Calculated properties

Formula; Symmetry; Functional; Result
Ca6AlSb2; No. 189; r2SCAN+rVV10; "mean Bader basin volume (Ca) 17.4 Å³; mean Bader basin volume (Al) 62.2 Å³; mean Bader basin volume (Sb) 57.4 Å³"
CdC5ONH5Cl2; No. 15; r2SCAN+rVV10; "mean Bader basin volume (N) 13.6 Å³; mean Bader basin volume (H) 5.5 Å³; mean Bader basin volume (Cd) 15.6 Å³; mean Bader basin volume (C) 10.0 Å³; mean Bader basin volume (O) 14.7 Å³; mean Bader basin volume (Cl) 31.2 Å³"
NiIr2Pt; No. 119; DFT (r2SCAN); "mean Bader basin volume (Ni) 9.6 Å³; mean Bader basin volume (Ir) 14.9 Å³; mean Bader basin volume (Pt) 15.1 Å³"
C26H31N3O6; No. 1; r2SCAN+rVV10; "mean Bader basin volume (C) 9.1 Å³; mean Bader basin volume (H) 6.5 Å³; mean Bader basin volume (O) 16.6 Å³; mean Bader basin volume (N) 10.3 Å³"
Mg5Rh6As; No. 71; DFT (r2SCAN); "mean Bader basin volume (Mg) 5.1 Å³; mean Bader basin volume (Rh) 22.2 Å³; mean Bader basin volume (As) 14.6 Å³"
K2SrMgSb2; No. 26; r2SCAN+rVV10; "mean Bader basin volume (K) 23.7 Å³; mean Bader basin volume (Sr) 21.7 Å³; mean Bader basin volume (Mg) 8.9 Å³; mean Bader basin volume (Sb) 60.9 Å³"
Sr2AuAs2; No. 12; r2SCAN+rVV10; "mean Bader basin volume (Sr) 19.6 Å³; mean Bader basin volume (Au) 27.9 Å³; mean Bader basin volume (As) 32.0 Å³"
La2RuAgN; No. 123; DFT (r2SCAN); "mean Bader basin volume (La) 22.2 Å³; mean Bader basin volume (Ru) 23.5 Å³; mean Bader basin volume (Ag) 28.2 Å³; mean Bader basin volume (N) 11.5 Å³"
LaCuAl; P-62m; DFT (r2SCAN); "mean Bader basin volume (La) 23.0 Å³; mean Bader basin volume (Cu) 22.0 Å³; mean Bader basin volume (Al) 19.1 Å³"
LiDyO2; No. 14; DFT (r2SCAN); "mean Bader basin volume (Li) 3.4 Å³; mean Bader basin volume (Dy) 13.8 Å³; mean Bader basin volume (O) 17.3 Å³"
La4PtPTe2; P2/m; r2SCAN+rVV10; "mean Bader basin volume (La) 23.3 Å³; mean Bader basin volume (Pt) 35.8 Å³; mean Bader basin volume (P) 33.1 Å³; mean Bader basin volume (Te) 42.0 Å³"
Ti2ZnSn; No. 139; DFT (r2SCAN); "mean Bader basin volume (Ti) 12.8 Å³; mean Bader basin volume (Zn) 17.6 Å³; mean Bader basin volume (Sn) 24.8 Å³"
WNi9Si2; No. 123; DFT (r2SCAN); "mean Bader basin volume (W) 13.1 Å³; mean Bader basin volume (Ni) 10.5 Å³; mean Bader basin volume (Si) 11.2 Å³"
Sr4Cu2Au5; No. 10; DFT (r2SCAN); "mean Bader basin volume (Sr) 19.2 Å³; mean Bader basin volume (Cu) 21.3 Å³; mean Bader basin volume (Au) 31.4 Å³"
La3RhAu; Cmcm; DFT (r2SCAN); "mean Bader basin volume (La) 27.1 Å³; mean Bader basin volume (Rh) 31.2 Å³; mean Bader basin volume (Au) 37.9 Å³"
Cu2HfTe3; No. 11; r2SCAN+rVV10; "mean Bader basin volume (Cu) 14.3 Å³; mean Bader basin volume (Hf) 14.6 Å³; mean Bader basin volume (Te) 37.0 Å³"
LaNiPt; No. 187; DFT (r2SCAN); "mean Bader basin volume (La) 21.1 Å³; mean Bader basin volume (Ni) 16.6 Å³; mean Bader basin volume (Pt) 25.7 Å³"
MgAl2TeSe3; P1; r2SCAN+rVV10; "mean Bader basin volume (Mg) 7.1 Å³; mean Bader basin volume (Al) 6.7 Å³; mean Bader basin volume (Te) 47.6 Å³; mean Bader basin volume (Se) 40.1 Å³"
NiFeCrO4; No. 91; r2SCAN+U; "mean Bader basin volume (Ni) 8.4 Å³; mean Bader basin volume (Fe) 9.6 Å³; mean Bader basin volume (Cr) 7.4 Å³; mean Bader basin volume (O) 11.6 Å³"
NbFeNi2; I4/mmm; DFT (r2SCAN); "mean Bader basin volume (Nb) 12.8 Å³; mean Bader basin volume (Fe) 11.7 Å³; mean Bader basin volume (Ni) 12.6 Å³"
Sr2ZrTe4; No. 55; r2SCAN+rVV10; "mean Bader basin volume (Sr) 20.8 Å³; mean Bader basin volume (Zr) 15.6 Å³; mean Bader basin volume (Te) 46.5 Å³"
PrCoIn5; P4/mmm; DFT (r2SCAN); "mean Bader basin volume (Pr) 21.6 Å³; mean Bader basin volume (Co) 16.1 Å³; mean Bader basin volume (In) 24.6 Å³"
ordered Ga0.75Al0.25N; No. 6; DFT (r2SCAN); "mean Bader basin volume (Ga) 9.1 Å³; mean Bader basin volume (Al) 3.9 Å³; mean Bader basin volume (N) 14.4 Å³"
Cu6ScO8; No. 225; DFT (r2SCAN); "mean Bader basin volume (Cu) 13.9 Å³; mean Bader basin volume (Sc) 8.2 Å³; mean Bader basin volume (O) 11.6 Å³"
CuFeSe4; P2/m; DFT (r2SCAN); "mean Bader basin volume (Cu) 12.2 Å³; mean Bader basin volume (Fe) 11.4 Å³; mean Bader basin volume (Se) 23.4 Å³"
Cu4CoBr6F; Cm; r2SCAN+U; "mean Bader basin volume (Cu) 14.7 Å³; mean Bader basin volume (Co) 11.6 Å³; mean Bader basin volume (Br) 32.1 Å³; mean Bader basin volume (F) 13.0 Å³"
Ba2Au3AlGe4; No. 115; DFT (r2SCAN); "mean Bader basin volume (Ba) 25.1 Å³; mean Bader basin volume (Au) 25.4 Å³; mean Bader basin volume (Al) 13.0 Å³; mean Bader basin volume (Ge) 21.6 Å³"
LaNi3Ga2; P6/mmm; DFT (r2SCAN); "mean Bader basin volume (La) 20.6 Å³; mean Bader basin volume (Ni) 14.2 Å³; mean Bader basin volume (Ga) 15.0 Å³"
ScMnGa4; Pmma; DFT (r2SCAN); "mean Bader basin volume (Sc) 11.1 Å³; mean Bader basin volume (Mn) 13.7 Å³; mean Bader basin volume (Ga) 18.1 Å³"
RhPt12Ga3; No. 123; DFT (r2SCAN); "mean Bader basin volume (Rh) 13.4 Å³; mean Bader basin volume (Pt) 16.3 Å³; mean Bader basin volume (Ga) 10.2 Å³"
ZrTi2NiPd3As4; No. 6; DFT (r2SCAN); "mean Bader basin volume (Zr) 13.5 Å³; mean Bader basin volume (Ti) 10.7 Å³; mean Bader basin volume (Ni) 13.2 Å³; mean Bader basin volume (Pd) 18.0 Å³; mean Bader basin volume (As) 20.3 Å³"
Rh2Ge3; C2/m; DFT (r2SCAN); "mean Bader basin volume (Rh) 16.9 Å³; mean Bader basin volume (Ge) 15.7 Å³"